Computed values

PBEsol gives the (001) surface of OsGa3 in P42/mnm (13.5 Å film) an electron work function of 4.63 eV.